Calculated properties

compound & functional & remark & result \\
\hline
amorphous InGaZnO4 of low density (5.24 g/cm³) & HISS & a learned potential made the glass; larger cells give narrower gaps & calculated Eg including tail states 3.40 eV \\
a-In-Ga-Zn-O with an In:Ga:Zn atomic ratio of 3:1:2 & HISS & a learned potential made the glass; larger cells give narrower gaps & calculated Eg including tail states 3.10 eV \\
amorphous SiOₓ with x = 1.5 & r2SCAN on r2SCAN+rVV10 cells & the glass is a bond-switching model & calculated Eg (tail states included) 3.25 eV \\
a-In-Ga-Sn-O with an In:Ga:Sn atomic ratio of 4:1:1 & DD-PBE0 & a learned potential made the glass; not checked against measurements; larger cells give narrower gaps & calculated Eg including tail states 2.90 eV \\
organosilicate glass (SiCOH) with two methyl groups to three Si & r2SCAN on r2SCAN+rVV10 cells & the glass is a bond-switching model & calculated Eg (tail states included) 6.30 eV \\
amorphous WO3 & r2SCAN on r2SCAN+rVV10 cells & a learned potential made the glass & calculated Eg (tail states included) 2.71 eV \\
Sn-Zn-O in the amorphous phase, cation composition Sn:Zn = 1:2 & DD-PBE0 & a learned potential made the glass; not checked against measurements; larger cells give narrower gaps & calculated Eg including tail states 3.26 eV \\
In-Ga-O in the amorphous phase, cation composition In:Ga = 1:5 & DD-RSH-CAM (Thomas-Fermi range) & a learned potential made the glass; this method's gaps are too wide, to judge by measurements; larger cells give narrower gaps & calculated Eg including tail states 5.06 eV \\
In-Zn-O in the amorphous phase, cation composition In:Zn = 2:1 & HSE06 & a learned potential made the glass; this method's gaps are too narrow, to judge by measurements; larger cells give narrower gaps & calculated Eg including tail states 1.90 eV \\
amorphous SiO2 & DD-PBE0 on r2SCAN+rVV10 cells & a learned potential made the glass & calculated Eg (tail states included) 10.58 eV \\
amorphous SnO2 & DD-PBE0 on r2SCAN+rVV10 cells & a learned potential made the glass & calculated Eg (tail states included) 2.80 eV \\
amorphous In-Nb oxide (In:Nb = 5:1) & DD-RSH-CAM (Thomas-Fermi range) & a learned potential made the glass; not checked against measurements; this method's gaps are too wide, to judge by measurements on In-Ga-Zn oxides; larger cells give narrower gaps & calculated Eg including tail states 4.06 eV \\
amorphous Al-Sn-Zn oxide (Al:Sn:Zn = 1:2:4) & DD-PBE0 & a learned potential made the glass; not checked against measurements; larger cells give narrower gaps & calculated Eg including tail states 3.75 eV \\
amorphous In-Ga-Sn-Zn oxide (In:Ga:Sn:Zn = 2:1:1:2) & DD-RSH-CAM (Thomas-Fermi range) & a learned potential made the glass; not checked against measurements; this method's gaps are too wide, to judge by measurements on In-Ga-Zn oxides; larger cells give narrower gaps & calculated Eg including tail states 3.85 eV \\
amorphous GeSe2 & DD-PBE0 on r2SCAN+rVV10 cells & a learned potential made the glass & calculated Eg (tail states included) 2.02 eV \\
amorphous La2O3 & DD-PBE0 on r2SCAN+rVV10 cells & a learned potential made the glass & calculated Eg (tail states included) 5.44 eV \\